{"formula": "monoclinic ScOF", "xc": "HSE06 with spin-orbit coupling where it matters, averaged at 300 K, over all directions", "⟨m_h*⟩ (HSE06) [m0]": 1.65}